crystal  space group  functional  computed widest gap near the Fermi level [eV]  computed gap between filled and empty levels [eV]
Bi2Sb4Te9  P3m1, no. 156  HSE06+D3(BJ)  0.324  0.324
Au2BaO2  I41/amd, no. 141  B3PW91  2.996  2.996